Simulation summary

r2SCAN + Boltzmann transport with a constant mean free path predicts that PdPb2 (I4/mcm) (r2SCAN structure) (remark: not checked against measurements) has a three-axis average of the transverse orbital MR at a field-mean free path product of 100 T nm of 2.8 %, a three-axis average of the transverse orbital MR at a field-mean free path product of 1000 T nm of 63 %, a longitudinal orbital MR (three-axis average, field × mean free path = 100 T nm) of 1.8 % and a longitudinal orbital MR (three-axis average, field × mean free path = 1000 T nm) of 28 %.
rev-vdW-DF2//r2SCAN+rVV10 predicts that the reaction Zn(acac)* + Hacac(g) → Zn(acac)2* + H* (on O) at a top Zn atom (originally bonded to 3 O) on wurtzite-type ZnO(10-10), clean surface (1.34 nm² cell) (remark: not checked against measurements; a state may be metastable; crowded by its periodic images) has a reaction energy of the ligand's uptake of -1.35 eV.
harmonic transition-state theory on optB88-vdW//rev-vdW-DF2 predicts that MoOBr3* → MoOBr2* + Br* on Mo(110) already carrying 8.9 × 10¹⁴ C adatoms/cm² (1.12 nm² cell) (remark: the same calculation in rev-vdW-DF2 missed its lab check on clean surfaces' barriers; the surface itself rearranges; the layer rearranges into a higher form than its reference, and a lower one may exist; an adsorbed state may be short-lived; the layer rearranges into a lower form than its reference; the layer has a lower arrangement that the search missed; may include a further rebuilding of the surface) has a log10 kb (s⁻¹ per site, unit coverages) at 300 °C of 1.6.
rev-vdW-DF2 on r2SCAN+rVV10 geometries predicts that one Ne atom on free-standing graphene with a six-atom hole (one ring) (remark: r2SCAN+rVV10 missed its lab check on the few such cases measured) has an E_ads (physisorption, negative = bound) of -0.038 eV.